Simulation summary

compound, space group, theory, result
Nb₃TeI₇, P6₃mc, r2SCAN+rVV10, net spin moment 0.00 μB per atom
KZn₄P₃, R3̄m, "r2SCAN, averaged at 300 K", mean hole effective mass mh* 0.511 m_0